Computed values

Compound & Symmetry & System & expt. & Theory & Remark & Result \\
\hline
CoMn3Ni4 & #123 & - & - & PBEsol+SOC & not the ground state & calculated band gap 0.0 eV \\
sodium hydrogen selenide & #11 & - & - & HSE06+BSE & - & BSE refractive index at 589 nm 2.268 \\
Ti2VSi2 & #127 & - & - & MS-PBEl & - & DOS within ~0.2 eV of E_F 0.509 states/eV per atom \\
Ga4Te3Se & Pm & - & - & PET-OMAD-S+D3(BJ) (machine-learned potential) & - & ΔH_f -0.3 eV/atom \\
WVN & #12 & - & - & SevenNet-0 (machine-learned potential) & - & lowest Γ-point phonon frequency excluding acoustic modes (imaginary reported as negative) 92.34 cm-1 \\
CsCl-type PdIn & - & under biaxial strain of -1% in the (111) plane & - & PET-MAD-S 1.6 (machine-learned potential) & without LO-TO splitting & ω_max(Γ) 143 cm-1 \\
Cs2BaZn2Se4 & C2/m & - & - & DFT (PBEsol) & - & static k value 11 \\
chalcopyrite lithium indium telluride & - & under biaxial strain of +1.6% in the (110) plane & unstrained LiInTe2 (chalcopyrite, I-42d): band gap 1.46 eV & B1WC & - & calculated band gap 2.2 eV \\